orthorhombic ordered In<sub>0.875</sub>Al<sub>0.125</sub>Sb [No. 38], -2% [010] uniaxial strain
functional: r2SCAN meta-GGA
calculated energy band gap: 0.21 eV

Ta3Nb5N8 [P-6m2], P-6m2 order with 19% unlike pairs
functional: r2SCAN meta-GGA
atomic volume: 10.8 Å3/atom